Simulation summary

1. TiTa2Si6 in C222: DFT (PBE) cell volume per atom 14.5 A^3/atom